Simulation summary

Formula  Symmetry  System  Method  Remark  Result
ordered Sn0.25Si0.75  #51  -  DFT-PBEsol  -  formation energy 0.1 eV per atom
Sr2HfRuO6  I4/m  Na substituting for Sr, 1 in 6  DFT-r2SCAN  -  density of states within about 0.4 eV of the Fermi level 0.187 states/eV per atom; spin polarisation near the Fermi level -99.14 %; net spin moment of the cell 7 μB; largest spin moment on one atom 1.273 μB
rock-salt YBi  Fm-3m  (110) surface, 13.2 Å film  DFT-r2SCAN  -  density of states within about 0.2 eV of the Fermi level 0.189 states/eV per atom
Ni2AsBi  #187  (11-20) face, 5.7 Å thick  DFT-PBEsol  -  work function 4.5 eV
WRuO4  Cmmm  (100) surface, 6.8 Å film  DFT-PBE  -  density of states within about 0.2 eV of the Fermi level 0.759 states/eV per atom
Co3Cu intermetallic  #139  -  DFT-PBE  -  density of states within about 0.2 eV of the Fermi level 1.219 states/eV per atom; mean Fermi velocity 2.599 10⁵ m/s; spin polarisation near the Fermi level -74.43 %; largest spin moment on one atom 1.768 μB
iron cobalt nickel boride FeCo2NiB2  #8  neutral Co_{Ni}, supercell size: 36 atoms  DFT-r2SCAN  -  density of states within about 0.4 eV of the Fermi level 0.659 states/eV per atom; spin polarisation near the Fermi level -61.48 %; net spin moment of the cell 33.14 μB; largest spin moment on one atom 2.523 μB
ordered BiSbSe1.5Te0.5S  #8  -  PET-MAD-S 1.6+D3(BJ) (machine-learned potential)  -  volume 28 Å³ per atom
Ti2Co3Al3 intermetallic  #115  -  DFT-PBEsol  -  density of states within about 0.4 eV of the Fermi level 1.008 states/eV per atom
ordered Ge0.5SiSn0.5C  #156  neutral H_{i}, 24-atom cell, chemical potentials of the pure elements  LAK  doubtful: it includes the strain energy of another functional's geometry  formation energy 0.6 eV
Ga5AlN6  Cm  Pb substituting for Ga (site 3 of 5), 1 in 15  DFT-PBE  doubtful  net spin moment of the cell 0.003 μB; largest spin moment on one atom 0.001 μB
lithium tetrachlorogallate  #12  ultrathin sheet, layer count 2  HSE06@PBE  -  ionization energy 8.8 eV